Computed values

| Compound | Theory | Remark | Spacing [Å] |
|---|---|---|---|
| LaInO3 (010) covered by Zr (0001) | r²SCAN+rVV10 | the interface didn't stay intact | 0.66 |